DFT results

With r²SCAN, we obtain for the (10-10) surface of YSc2S3 in P-3m1 (12.9 Å film) a work function of 3.7 eV. With r²SCAN, we obtain for the (10-10) surface of hexagonal MnAl5 intermetallic in No. 182 (8.2 Å film) (remark: doubtful) a work function of 4.2 eV.